First-principles data

r2SCAN with independent particles and HSE06's gap, where absorption reaches 1 per μm run on tetragonal Cu₂BeGeSe₄ (I4̄2m) (remark: by direct transitions alone, 0.05 eV above the indirect gap) finished: photon energy at which absorption reaches 1 per μm = 0.88 eV
r2SCAN with independent particles and HSE06's gap, where absorption reaches 1 per μm run on monoclinic Y₂MoO₆ (remark: 0.58 eV above the gap) finished: photon energy at which absorption reaches 1 per μm = 4.22 eV
r2SCAN+U with independent particles and r2SCAN+U's gap, where absorption reaches 1 per μm run on monoclinic HfVO₄ (P2/c) (remark: by direct transitions alone, 1.02 eV above the indirect gap) finished: photon energy at which absorption reaches 1 per μm = 2.20 eV
r2SCAN with independent particles and HSE06's gap, where absorption reaches 1 per μm run on ZnGa2GeN4 (Pmn21) finished: photon energy at which absorption reaches 1 per μm = 3.44 eV
r2SCAN+U with independent particles and r2SCAN+U's gap, where absorption reaches 1 per μm run on rhombohedral SrNi₄O₈ (R3̄m) (remark: 0.71 eV above the gap) finished: photon energy at which absorption reaches 1 per μm = 1.24 eV
r2SCAN with independent particles and HSE06's gap, where absorption reaches 1 per μm run on tetragonal Ba₃In₂O₆ (I4/mmm), gap: HSE06, wavelength: 532, thickness: 500 (remark: by direct transitions alone, 0.75 eV above the indirect gap) finished: photon energy at which absorption reaches 1 per μm = 2.84 eV
an independent-particle absorption spectrum (r2SCAN, shifted to HSE06's gap) run on orthorhombic KSr₂TaO₅ (Immm) (remark: by direct transitions alone, 0.53 eV above the indirect gap) finished: photon energy at which absorption reaches 1 per μm = 5.46 eV
r2SCAN with independent particles and HSE06's gap, where absorption reaches 1 per μm run on hexagonal Ca₄Mg₃H₁₄ (P6̄2m) (remark: by direct transitions alone, 0.27 eV above the indirect gap) finished: photon energy at which absorption reaches 1 per μm = 4.48 eV
r2SCAN+U with independent particles and r2SCAN+U's gap, where absorption reaches 1 per μm run on rhombohedral Mg₂MnWO₆ (R3) (remark: by direct transitions alone, 0.07 eV above the indirect gap) finished: photon energy at which absorption reaches 1 per μm = 2.50 eV
r2SCAN with independent particles and HSE06's gap, where absorption reaches 1 per μm run on orthorhombic Hg₂CdTe₂S (Cmc2₁) finished: photon energy at which absorption reaches 1 per μm = 0.82 eV
r2SCAN+U with independent particles and r2SCAN+U's gap, where absorption reaches 1 per μm run on monoclinic ScV₂O₆ (Cm) finished: photon energy at which absorption reaches 1 per μm = 1.01 eV
r2SCAN with independent particles and HSE06's gap, where absorption reaches 1 per μm run on monoclinic Sr₂B₂O₅ (strontium pyroborate) (P2₁/c), gap: HSE06, wavelength: 589, thickness: 500 (remark: 0.72 eV above the gap) finished: photon energy at which absorption reaches 1 per μm = 6.82 eV
r2SCAN with independent particles and r2SCANh's gap, where absorption reaches 1 per μm run on rhombohedral ZnAlSbTe (R3m), gap: own, wavelength: 589, thickness: 500 finished: photon energy at which absorption reaches 1 per μm = 2.37 eV
r2SCAN with independent particles and HSE06's gap, where absorption reaches 1 per μm run on tetragonal Bi₂O₂Se (bismuth oxyselenide) (I4/mmm) (remark: by direct transitions alone, 1.07 eV above the indirect gap) finished: photon energy at which absorption reaches 1 per μm = 2.21 eV
r2SCAN with independent particles and r2SCANh's gap, where absorption reaches 1 per μm run on trigonal Sc₂MoO₆ (P321), gap: own, wavelength: 589, thickness: 500 (remark: by direct transitions alone, 0.13 eV above the indirect gap) finished: photon energy at which absorption reaches 1 per μm = 3.65 eV
r2SCAN with independent particles and HSE06's gap, where absorption reaches 1 per μm run on pyrite-type ZnSe2 (Pa-3), gap: HSE06, wavelength: 589, thickness: 500 (remark: by direct transitions alone, 0.47 eV above the indirect gap) finished: photon energy at which absorption reaches 1 per μm = 2.14 eV
r2SCAN with independent particles and G0W0's gap, where absorption reaches 1 per μm run on tetragonal Mg₄Te₃Se (P4̄m2), gap: G0W0, wavelength: 589, thickness: 10000 finished: photon energy at which absorption reaches 1 per μm = 3.99 eV
r2SCAN with independent particles and HSE06's gap, where absorption reaches 1 per μm run on monoclinic Cu₂CdSiTe₂S₂ (C2), gap: HSE06, wavelength: 589, thickness: 500 finished: photon energy at which absorption reaches 1 per μm = 1.77 eV
r2SCAN with independent particles and HSE06's gap, where absorption reaches 1 per μm run on titanium dioxide-II (Pbcn), gap: HSE06, wavelength: 589, thickness: 500 (remark: by direct transitions alone, 0.07 eV above the indirect gap) finished: photon energy at which absorption reaches 1 per μm = 4.30 eV
r2SCAN+rVV10 with independent particles and HSE06's gap, where absorption reaches 1 per μm run on monoclinic Cu₂CdGeSe₃S (Cm) finished: photon energy at which absorption reaches 1 per μm = 1.09 eV
r2SCAN with independent particles and HSE06's gap, where absorption reaches 1 per μm run on monoclinic Li₂TiTeO₆ (P2/c) (remark: 0.39 eV above the gap) finished: photon energy at which absorption reaches 1 per μm = 4.53 eV
r2SCAN+U with independent particles and r2SCAN+U's gap, where absorption reaches 1 per μm run on TiV2O4 (P-1) (remark: by direct transitions alone, 0.13 eV above the indirect gap) finished: photon energy at which absorption reaches 1 per μm = 0.79 eV
r2SCAN with independent particles and HSE06's gap, where absorption reaches 1 per μm run on monoclinic Cu₂MgSiSe₃S (Cm) finished: photon energy at which absorption reaches 1 per μm = 2.35 eV
r2SCAN with independent particles and r2SCAN's gap, where absorption reaches 1 per μm run on tetragonal CuAlGeS₄ (I4̄), gap: own, wavelength: 193, thickness: 500 (remark: by direct transitions alone, 0.26 eV above the indirect gap) finished: photon energy at which absorption reaches 1 per μm = 2.32 eV